compound  symmetry  theory  remark  formation energy [eV/atom]
tetragonal InPdCu₂Sn₈  I4/mmm  GGA-PBEsol  -  -0.07
tetragonal CaCdBi  I4/mmm  PET-OMAD-S (machine-learned potential)  -  -0.51
ScAlN2  Pmn21  r2SCAN meta-GGA  -  -1.66
rhombohedral MgHgZn₃S₅  R3m  HSE06 hybrid DFT  -  -0.92
Cu2In2STe2Se  P1  r2SCAN meta-GGA  -  -0.47
trigonal MgZn₅S₆  P3m1  DFT-LDA  -  -1.07
monoclinic SnPbGe₄S₂Te₄  Cm  MACE-MPA-0 (machine-learned potential)  -  -0.22
tetragonal GaAlNAs  P4̄m2  HSE06 hybrid DFT  -  -0.40
tetragonal Zn₄S₃Se  I4/mmm  r2SCAN meta-GGA  -  -0.64
triclinic Sr₃Hf₃Sb₂P₄  P1̄  MS0  doubtful: it includes the strain energy of another functional's geometry  -1.04
tetragonal WRu₂Ni  P4/mmm  DFT-LDA  doubtful: it includes the strain energy of another functional's geometry  -0.03
Sn4Si3C  P3m1  GGA-PBEsol  -  0.44
Ca2PH  P-3m1  PET-MAD-S 1.6 (machine-learned potential)  -  -0.82
orthorhombic FeMn₂Pt₂Ni₄  Immm  r2SCAN meta-GGA  not the ground state; doubtful  -0.24
rhombohedral In₅P₃AsSb  R3m  AM05  doubtful: it includes the strain energy of another functional's geometry  -0.15
monoclinic AsSeCl  C2/m  rVV10  -  -0.47
trigonal CaLa₂Te₃  P3̄m1  AM05  -  -1.60
CsPdBr3  C2/m  PET-OMat-S (machine-learned potential)  -  -1.09
AgZn2InS4  I-42m  SevenNet-0 (machine-learned potential)  -  -0.61
rhombohedral CsRbK₂CuAs₂  R3m  r2SCAN meta-GGA  -  -0.43
orthorhombic CrCo₂  Immm  HSE06 hybrid DFT  doubtful: the cell isn't fully relaxed  0.08
tetragonal SrGe₃Si  I4mm  HSE06 hybrid DFT  -  -0.11
hexagonal BaMgOPo  P6₃mc  r²SCAN+rVV10  -  -2.02
trigonal Si₃C  P3̄m1  HSE06 hybrid DFT  -  0.32